r2SCAN on r2SCAN+rVV10 geometries predicts that a Hf atom (in Cl3Hf; bonded to 3 Cl, and to 3 O of the surface) of the adsorbed product of the step O-H* + HfCl4 → O-HfCl3* + HCl on OH-terminated β-Ga2O3(010) with 5.8 terminal and 5.8 bridging hydroxyls per nm² (coverage 0.73 per nm²) (remark: the product may have lower forms) has an initial-state Bader charge of Hf (no core hole) of 2.54 e, a final-state Bader charge of Hf, including the core-hole charge of 2.60 e and a number of electrons gained by the adsorbate on core-hole formation from Bader analysis, which overestimates the charge transfer of 0.41.
ωB97M-V without VV10//ωB97X-D3(BJ) gives gaseous SnCp (name: (cyclopentadienyl)tin) (remark: not checked against measurements) an α_iso (static, electronic) of 16.2 Å^3.
harmonic transition-state theory on rev-vdW-DF2 predicts that HCHO* dissociation to HCO* + H* at the (111) surface of rhodium (remark: this method missed its lab check on barriers) has a base-10 logarithm of the forward reaction rate constant in s⁻¹ at 200 °C of 13.0, a base-10 logarithm of the forward reaction rate constant in s⁻¹ at 300 °C of 13.0, a base-10 logarithm of the forward reaction rate constant in s⁻¹ at 400 °C of 13.1, a log₁₀(k_−1/s⁻¹), reverse step, per site with θ = 1 for each reacting adsorbate, T = 300 °C of 7.1 and a base-10 logarithm of the reactive sticking coefficient at 300 °C of 0.0.
DD-PBE0 predicts that F on O's site in amorphous In-Ga-Zn oxide (In:Ga:Zn = 4:1:1) (mean over sites) (remark: a learned potential made the glass; not checked against measurements; some sites trap no further electrons; some of its traps are shallow in r2SCAN, and may ionise in a larger cell) has a transition level (+/−) below E_c of -0.90 eV.